Calculated properties

clean TiN(100) surface, reaction Mo(C6H6)2 → C12H11Mo* + H* (by C-H scission, on the surface's metal atoms) at a full inhibitor layer of bis(dimethylamino)dimethylsilane (bound by SiMe2(NMe2)2 → SiC4H12N* + C2H6N*; 1.1 per nm²), less one molecule per cell,, 1.78 nm² supercell, gas pressure 10 Pa by transition-state theory on optB88-vdW//r2SCAN+rVV10 (remark: not checked against measurements; a structure isn't fully relaxed; its electronic state is in doubt; with estimated vibrations) => log10 of the reactive uptake coefficient at 250 °C -9.1
gas-phase silylation Mo(CH2CHCH2)Cp(CO)2 + SiH4 → Mo(SiH3)Cp(CO)2 + CH3CHCH2 by transition-state theory with Eckart tunneling on ωB97M-V//ωB97X-D3(BJ) (remark: not checked against measurements; part of the path wasn't followed, so the barrier may be higher) => common logarithm of the limiting high-pressure reaction probability per collision at 100 °C -20.2, common logarithm of the limiting high-pressure reaction probability per collision at 200 °C -16.7, common logarithm of the limiting high-pressure reaction probability per collision at 300 °C -14.4, common logarithm of the limiting high-pressure reaction probability per collision at 400 °C -12.8